Simulation summary

Q: What does PBEsol give for Mn6CN2 in P-31m (at 15 GPa)?
A: The density of states within about 0.2 eV of the Fermi level is 0.993 states/eV per atom, the spin polarisation near the Fermi level is 16.50 %, the largest spin moment on one atom is 1.580 μB, the magnetocrystalline anisotropy (positive for an easy axis) is 0.046 meV/atom, the magnetocrystalline anisotropy per volume (positive for an easy axis) is 0.827 MJ/m³ and the orbital moment of the most magnetic element is 0.007 μB.

Q: What does HSE12 give for ZrCu4Zn in F-43m?
A: The density of states within about 0.2 eV of the Fermi level is 0.157 states/eV per atom, the shear modulus (Hill average) is 60.84 GPa, the Young's modulus (Hill average) is 157.7 GPa, the elastic constant C11 is 190.4 GPa, the elastic constant C12 is 98.20 GPa and the elastic constant C44 is 73.26 GPa.

Q: What does LDA give for IrPtAg2Al4 in P4mm, #99?
A: The density of states within about 0.2 eV of the Fermi level is 0.305 states/eV per atom.

Q: What does LDA give for Cu3InSnBi in R3, #146 (remark: doubtful)?
A: The density of states within about 0.2 eV of the Fermi level is 0.457 states/eV per atom.

Q: What does r2SCAN+SOC give for Sc2Cu2Al2InSn in Cmmm, #65 (+0.75% (100) biaxial strain)?
A: The density of states within about 0.2 eV of the Fermi level is 0.425 states/eV per atom.

Q: What does WC give for Pt2In in P63/mmc (+2% biaxial strain in the (0001) plane, other dimensions held)?
A: The density of states within about 0.2 eV of the Fermi level is 0.374 states/eV per atom, the energy relative to the unstrained cell is 19.79 meV/atom and the mean in-plane stress, positive in tension is 8.760 GPa.

Q: What does PBEsol give for BaAl4 in I4/mmm, #139 (+1.5% (001) biaxial strain)?
A: The density of states within about 0.2 eV of the Fermi level is 0.302 states/eV per atom, the energy relative to the unstrained cell is 3.046 meV/atom and the mean in-plane stress, positive in tension is 1.364 GPa.

Q: What does vdW-DF-cx give for La4Ir3Ga in Pmm2, #25 (at p = 3 GPa)?
A: The density of states within about 0.2 eV of the Fermi level is 0.576 states/eV per atom.